Computed values

Crystal	System	Method	Remark	Result
Pca2₁ ZrO2 with 6.25% Y on cation sites, compensated by vacancies on 1.56% of O sites	film orientation (001), biaxial strain +1%, one Zr30Y2O63 SQS, switching path: uniform, polar ↔ spacer layer swap	PBEsol	not checked against measurements	polarization reversal barrier 29.9 meV per formula unit; reaction energy of polarization switching, E_final − E_initial, without dopant rearrangement 13.4 meV per formula unit; spontaneous polarization P_s (half the switched charge along c) 45.2 μC cm⁻²
wurtzite GaN containing 33.3 at.% indium relative to total cations	σ = 0, Ga32In16N48 SQS (one configuration), lowest path found for P reversal of 48 f.u., no constraint on the path	LDA	not checked against measurements	polarization reversal barrier 113.0 meV per formula unit
wurtzite GaN with Mg on 25% of the cation sites and Zr on 25% of the cation sites	stress-free, one quasi-random Ga24Mg12Zr12N48 cell, uniform polarization reversal through the layered hexagonal structure	PBEsol	not checked against measurements	polarization reversal barrier 102.8 meV per formula unit; reaction energy of polarization switching, E_final − E_initial, without dopant rearrangement -1.2 meV per formula unit; spontaneous polarization P_s (half the switched charge along c) 105.8 μC cm⁻²
Pca2₁ HfO2 with 6.25% Er on cation sites, compensated by vacancies on 1.56% of O sites	stress-free, single Hf30Er2O63 special quasirandom structure, collective polarization reversal through the nonpolar tetragonal intermediate	HSE06 on r2SCAN+rVV10 geometries	not checked against measurements; the tetragonal structure is distorted	polarization reversal barrier 61.3 meV per formula unit